Within r²SCAN + spin-orbit coupling, electrons in HfZrO4 (P4/nbm) is found to have a thermopower S with 1e+18 carriers/cm³ at 600 K of -570 μV K⁻¹, a thermopower S with 1e+19 carriers/cm³ at 600 K of -372 μV K⁻¹, a thermopower S with 1e+20 carriers/cm³ at 600 K of -186 μV K⁻¹ and a thermopower S with 1e+21 carriers/cm³ at 600 K of -57 μV K⁻¹.